dicalcium ruthenate (Ca2RuO4) (Pbca, #61), (100) slab, terminated by O over O and Ca2Ru | DFT-r2SCAN | offset of occupied surface levels above the VB edge: 0.13 eV | isotropic surface stress f (tensile positive): 0.7 N/m